DFT results

DFT-HSE06 predicts that SrPbHgO2ICl (space group Cm) has a formation energy from the elements of -1.5 eV per atom. SevenNet-0 (machine-learned potential) predicts that HfZrNiGa3 (space group R3m) has a highest Γ-point phonon frequency of the simulation cell of 284.6 cm⁻¹ and a formation energy referenced to the R-3m phases of Hf2NiGa3 and Zr2NiGa3 of 0.657 meV per atom. HSE12s predicts that ordered MoIn0.5Ga0.5O3 (space group Pm) has a cell volume per atom of 13 A^3/atom. DFT-PBEsol predicts that FrNa2AsO4 (space group I-42m) has a calculated E_g^dir of 3.017 eV. PET-OMAD-S (machine-learned potential) predicts that ordered ScAl0.25Ga0.75 (space group Cm) (at 20 GPa) has a lowest ω_opt(Γ) (< 0 if imaginary) of 55.83 cm⁻¹. DFT-PBEsol predicts that intermetallic TiFeNiAl (space group F-43m) (+4.5% equibiaxial strain in (001), other strain components zero) has a lowest ω_opt(Γ) (< 0 if imaginary) of 177.6 cm⁻¹. DFT-r2SCAN predicts that Li2O (space group P42/mnm) (+1.5% uniaxial strain along [100]) (remark: doubtful: the cell isn't fully relaxed) has a strain-induced change in total energy of 0.660 meV per atom and a longitudinal stress in uniaxial tension (+) or compression (−) of -0.474 GPa. TM gives BaCuSn2Ge (space group I4mm) an average DOS within approximately ±0.4 eV of the Fermi level of 0.264 states/eV per atom and a formation energy referenced to the I4mm phases of BaCuSn3 and BaCuGe3 of 4.962 meV per atom. DFT-r2SCAN predicts that intermetallic Y3Zn2CdIn6 (space group C2/m) (uniaxial [010] strain of +2%) has an average DOS within approximately ±0.4 eV of the Fermi level of 0.342 states/eV per atom, a strain-induced change in total energy of 2.811 meV per atom and a longitudinal stress in uniaxial tension (+) or compression (−) of 1.972 GPa. CHGNet 0.3.0 (machine-learned potential) predicts that the titanium gallium silicide TiGaSi (space group Cmcm) (uniaxial [010] strain of +0.8%) has a lowest ω_opt(Γ) (< 0 if imaginary) of 69.93 cm⁻¹. optB88-vdW predicts that intermetallic ZrAgZn2 (space group Fm-3m) has an average DOS within approximately ±0.2 eV of the Fermi level of 0.476 states/eV per atom, a ⟨v_F⟩ of 4.869 10⁵ m/s, a G_Hill of 41.28 GPa, a Young's modulus E in the Hill approximation of 110.0 GPa, a second-order elastic constant C11 of 138.2 GPa and a second-order elastic constant C12 of 95.33 GPa. DFT-PBEsol gives GaS (space group Pnnm) (+1% uniaxial strain along [100]) a strain-induced change in total energy of 0.024 meV per atom and a longitudinal stress in uniaxial tension (+) or compression (−) of 0.027 GPa. DFT (LDA) gives 1T-Gd2CCl2 a maximum atom-resolved spin moment of 6.909 μ_B. DFT (LDA) gives boron monosulfide (space group Fmm2) a lowest ω_opt(Γ) (< 0 if imaginary) of 193.7 cm⁻¹. PET-OMAD-S (machine-learned potential) gives alpha-quartz GeO2 (space group P3121) (-1.5% biaxial strain in the (0001) plane) a lowest ω_opt(Γ) (< 0 if imaginary) of 118.7 cm⁻¹. GAM predicts that the calcium aluminum tantalum oxide Ca2AlTaO6 (space group Fm-3m) has a lowest ω_opt(Γ) (< 0 if imaginary) of -190.7 cm⁻¹, an orientationally averaged electronic relative permittivity ε_r,∞ of 4.269, a mean long-wavelength refractive index of 2.066 and a birefringence Δn (n_e − n_o) of 0.000. PET-OMat-S (machine-learned potential) predicts that In4P3Sb (space group I-42m) has a G_Hill of 28.10 GPa, a Young's modulus E in the Hill approximation of 71.22 GPa, a second-order elastic constant C11 of 76.40 GPa, a second-order elastic constant C12 of 38.63 GPa, a second-order elastic constant C13 of 38.72 GPa and a second-order elastic constant C33 of 73.91 GPa. PET-OMat-S (machine-learned potential) gives intermetallic Nb4Ni (space group Fmmm) a cell volume per atom of 17 A^3/atom. DFT-PBEsol gives BaSr2La3N3O3 (space group Cm) (remark: doubtful: it relaxed to a cell whose proportions differ from the given one's by over 8%) a bulk modulus of 100 GPa. DFT-PBEsol predicts that intermetallic SnPb3 (space group R3m) has a D_calc of 7.753 g/cm3, a mean nearest-neighbor separation of 2.940 angstrom, a cell parameter a of 4.814 angstrom, a unit-cell parameter c of 47.39 angstrom and an avg. distance from Pb to its 4 NNs of 2.961 angstrom. SevenNet-0 (machine-learned potential) predicts that ordered Sn0.5Ge0.5S0.5Te0.5 (space group Cm) (remark: doubtful: it relaxed to a cell whose proportions differ from the given one's by over 8%) has a formation energy from the elements of -0.2 eV per atom. DFT-PBEsol predicts that the titanium gallium arsenide Ti6GaAs2 (space group P-62m) has an average DOS within approximately ±0.2 eV of the Fermi level of 0.422 states/eV per atom, a G_Hill of 76.95 GPa, a Young's modulus E in the Hill approximation of 195.9 GPa, a second-order elastic constant C11 of 256.6 GPa, a second-order elastic constant C12 of 102.8 GPa and a second-order elastic constant C13 of 97.78 GPa. DFT-PBEsol gives the barium silver sulfide BaAg2S2 (space group P-3m1) (remark: doubtful) a static dielectric constant κ of 15. DFT-PBEsol predicts that intermetallic HfPtPdCu (space group I-4m2) has a cell parameter a of 3.957 angstrom, a unit-cell parameter c of 7.712 angstrom, a D_calc of 14.95 g/cm3 and a mean nearest-neighbor separation of 2.763 angstrom. DFT-PBEsol predicts that K5H4F (space group R-3m) (+1.2% shear strain between [0001] and [11-20]) has a lowest ω_opt(Γ) (< 0 if imaginary) of 49.84 cm⁻¹. r2SCAN+SOC gives Y3Au2Ga (space group P4/mmm) (+0.75% uniaxial strain along [100]) a cell volume per atom of 23 A^3/atom. DFT-PBEsol gives wolframite-type MgMoO4 (space group P2/c) a bulk modulus of 137 GPa. MACE-MPA-0 (machine-learned potential) predicts that intermetallic Mo8Pd (space group I4/mmm) has a second-order elastic constant C44 of 71.61 GPa, an isotropic Poisson ratio (VRH) of 0.381, a polycrystalline longitudinal sound velocity of 5.877 km s⁻¹, a polycrystalline shear wave velocity of 2.574 km s⁻¹ and a θ_D from elastic constants of 345.6 K. DFT-HSE06 predicts that the hafnium zinc nitride Hf2ZnN (space group R-3m) (+2.4% isotropic strain within the (0001) plane) (remark: without LO-TO splitting) has a top zone-centre optical mode of 510 cm⁻¹. DFT-r2SCAN gives ordered AuGaTe0.5Se1.5 (space group C2) a directional harmonic mean hole mass ⟨1/m_h*⟩⁻¹ of 0.152 m_e and a highest Γ-point phonon frequency of the simulation cell of 236.7 cm⁻¹. r2SCAN+rVV10 gives Ge9C (space group R3m) an average DOS within approximately ±0.2 eV of the Fermi level of 0.063 states/eV per atom. PET-OMat-S (machine-learned potential) gives intermetallic Sc2AuIn (space group P4/mmm) (at 1 GPa) (remark: without LO-TO splitting) a top zone-centre optical mode of 221 cm⁻¹.